DFT results

Compound  Case  Functional  F_restoring on GeH at t = 205.89 fs [eV/Å]  F_restoring on GeH at t = 269.44 fs [eV/Å]  F_restoring on GeH at t = 344.25 fs [eV/Å]
slab of Si0.5Ge0.5(100)-(2×1) with one H at each end of every surface dimer  recoil ejection of GeH from the surface, kick 50° from the outward normal at a random open azimuth to the group GeH as a whole, which has 2 Ge-Ge and 1 Ge-Si bonds to the surface and whose Ge lies 1.45 Å below the highest atom, 1.22 nm² cell at 0 K, one trajectory after a recoil of 9.039 eV  r2SCAN molecular dynamics  0.54  0.03  -0.14